{"formula": "amorphous InGaZnO4", "case": "In atom (bonded to 6 O; 2.99 Å from the defect) at interstitial H (charge -1; as a hydroxyl; nearest metals Ga at 2.2 Å, Zn at 2.3 Å, Ga at 2.7 Å, Ga at 2.7 Å and In at 3.0 Å)", "xc": "DFT (r2SCAN)", "remark": "such values missed their lab check, which had only other elements; a learned potential made the glass; metals trap two of the electrons, and in HSE06 such forms are almost never as stable as charge +1", "C_Q(¹¹⁵In) [MHz]": 331, "electric-field-gradient (EFG) asymmetry η": 0.89}